{"compound": "free-standing (111) slab of polar orthorhombic (Pca21) HfO2 with 3 cation layers", "system": "P ∥ c, 4 H2O(ads) per face, 45 Å² cell", "method": "r²SCAN+rVV10", "remark": "not checked against measurements", "average cation–OH bond length for 2-fold coordinated OH on the negative polar surface [Å]": 2.13, "mean Bader charge on OH bonded to 2 cations at the negative polar face [e]": -0.68, "mean Bader charge of H2O bound to no cations (at the polarization's negative face) [e]": 0.01, "average bond length of H2O coordinated to 1 cation on the negatively polarized surface [Å]": 2.26, "average Bader charge of H2O coordinated to 1 cation on the negatively polarized surface [e]": 0.01}